Calculated properties

gas-phase reaction SiCl3(NEtMe) → SiHCl3 + MeN=CHMe by ωB97M-V//PBE0-D3(BJ) (remark: not checked against measurements) → reaction enthalpy at 298 K 150.1 kJ/mol, ΔG (298 K, 1 bar) 101 kJ/mol, ΔG (500 K, 1 bar) 65 kJ/mol, ΔG (700 K, 1 bar) 30 kJ/mol
the reaction CH2C(C)C(C)CH2* → 2 CH2CC* on Ru(10-15) by rev-vdW-DF2 → C–C distance at the transition state (breaking bond) 1.98 Å, ν‡ (magnitude of the imaginary frequency, fixed slab) 512 cm-1, Q$_{ads}$^TS (Bader, net) -1.38 e, ZPE difference between transition state and initial state -0.07 eV
surface reaction CH$_2$CH_ads → C$_2$H$_2$_ads + H_ads on single-crystal W(110) by r²SCAN+rVV10//rev-vdW-DF2 (remark: not checked against measurements) → reaction energy E$_{rxn}$, non-interacting separate adsorbates -1.52 eV
amorphous SiO2 with 4.1 OH per nm², surface O atom (bonded to Si, and to Zr of the adsorbate; 0.5 Å below the adsorbate-free surface's top heavy atom; one of 3 alike) beside the adsorbed product of the step O-H* + (O)2ZrCl2* → (O)3ZrCl* + HCl (earlier: ZrCl4 binds at O-H and loses Cl as HCl, then the grafted group loses Cl as HCl to another O-H), coverage 0.69 per nm² by HSE06 ΔSCF on r²SCAN+rVV10 geometries (remark: its lab check passed, but had no case like this; one small patch, and a learned potential made the glass; the surface is metastable, as it has a lower form; the product may have lower forms) → binding energy E$_b$ of the oxygen 1s level with respect to the vacuum level of the surface without adsorbates (calibrated to one measured line) 537.31 eV, XPS chemical shift of O 1s from the substrate component -0.86 eV
bare (110)-oriented molybdenum surface, surface Mo atom (bonded to 10 Mo, and to O of the adsorbate; 0.1 Å above the adsorbate-free surface's top heavy atom) beside intact adsorbed SiMe3(OEt), adsorbate coverage of 0.89 per nm² by r²SCAN on r²SCAN+rVV10 geometries → ground-state q$_{Bader}$(Mo) 0.16 e, Bader charge of Mo with the core hole (hole charge included) -0.27 e
amorphous In2O3, In atom (bonded to 5 O; 3.79 Å from the defect) at an O vacancy holding two H (charge 0; as two H on metals; the missing O was bonded to 4 In; nearest metals In at 2.1 Å, In at 2.4 Å, In at 2.7 Å, In at 2.8 Å and In at 3.5 Å) by DFT-r2SCAN (remark: such values missed their lab check, which had only other elements; a learned potential made the glass; includes a lasting rearrangement of the glass) → ¹¹⁵In nuclear quadrupole coupling constant (C_Q) 169 MHz, η$_Q$ 0.85
HfZrO4 (Pc), vacancy of O next to interstitial H, an ordered alloy, in its lowest form at each charge by DFT-HSE06 (remark: the supercell may bias an open shell's anisotropy; its two charges lie on unlike sites or axes; not checked against measurements) → CTL (-1/-2) referenced to the valence band edge, cell volume changed hydrostatically by -1.5% 5.230 eV, CTL (-1/-2) referenced to the valence band edge, cell volume changed hydrostatically by +1.5% 5.169 eV, Fermi level above E$_V$ at which the stable charge state changes between -1 and -2, with -2% biaxial strain in the (001) plane 4.960 eV, ε(-1/-2) − E$_{VBM}$ under [100] uniaxial stress at -1% strain 5.154 eV, ε(-1/-2) − E$_{VBM}$ under [100] uniaxial stress at +1% strain 5.246 eV
Si dangling bond backed by two C and one N near the nitrided SiO$_2$/4H-SiC(11$\bar{2}$0) interface, 0.6 Å into the 4H-SiC from interface 1, total charge +1, reaction: Si-H + H in a bond of the channel → bare Si + H2 by DFT-r2SCAN (remark: one path at one site in one model; the bonds that change differ from those named; the same calculation in HSE06 missed its lab check) → energy of the initial state relative to the neutral dangling bond alone, H2 in the gas and a hole at the valence edge of 4H-SiC -0.90 eV, energy of the transition state relative to the neutral dangling bond alone, H2 in the gas and a hole at the valence edge of 4H-SiC -0.12 eV, energy of the final state relative to the neutral dangling bond alone, H2 in the gas and a hole at the valence edge of 4H-SiC -1.10 eV
amorphous In-Ga-Zn oxide (In:Ga:Zn = 2:1:2), O atom (bonded to 2 In, 1 Ga and 1 Zn at 2.00 to 2.18 Å), defect-free, quenched sample 4 by LAK on r²SCAN geometries (remark: such values missed their lab check; a learned potential made the glass) → oxygen-17 quadrupolar coupling C_Q 2.65 MHz
transition state 2 of the Si(NH2)3-NHSi(OH)3 + OH⁻ reaction in water (Si-N cleavage, silicon nitride cluster model), 3 further explicit waters, etchant at 1 mol/L, associative path; at this point: 2 H transfers by B3LYP-D4/C-PCM → Si(central)–N(leaving) bond length 1.765 Å, unsigned wavenumber of the imaginary mode 924 cm-1
tetragonal Ir$_5$Sc$_2$SiB$_2$ (P4/mbm), structure optimized with r2SCAN by LAK + Boltzmann transport with a constant relaxation time (remark: the same calculation in r2SCAN missed its lab check on Hall coefficients for a constant mean free path; so anisotropic that a polycrystal's value can lie far from the mean) → initial slope dρ_H/dB of the ordinary Hall resistivity for B ∥ a at 295 K (negative if electron-like) -2.27 ×10⁻¹⁰ m³/C, ordinary weak-field Hall coefficient at 295 K with the field along the c axis (negative for electron-like carriers) -26.4 ×10⁻¹⁰ m³/C, ordinary ⟨R$_H$⟩ (295 K, B → 0, orientation average) -10.3 ×10⁻¹⁰ m³/C
phosphosilicate glass with one P to eight Si (modelled as Si32P4O74), one CH4 molecule, at one cell's bottleneck, in a ring of 9 Si, 1 P and 10 O atoms, centred 2.23 Å from the nearest atom of the undisturbed glass, closest contact H to O 2.01 Å by r²SCAN+rVV10 (remark: the glass is a bond-switching model) → length of the activated jump 6.5 Å, maximum host-atom displacement between the endpoints of the migration step 0.3 Å, diffusion barrier of that individual hop from its less stable site, with coarser settings 1.04 eV, activation energy for that single hop out of the deeper well (coarser computational settings) 1.29 eV